Simulation summary

a free-standing (-111) film of 6 cation layers cut from monoclinic (P21/c) HfO2, with 2 H2O taken up on each face, doped with 2 La for Hf and 1 O vacancy per 44 Å² cell, dopants in the outermost cation layer / r²SCAN on r²SCAN+rVV10 geometries (remark: the same calculation in r2SCAN+rVV10 missed its lab check; includes a lasting rearrangement of the host) / La segregation energy with respect to the middle of the slab (negative values favour segregation): -1.231 eV per La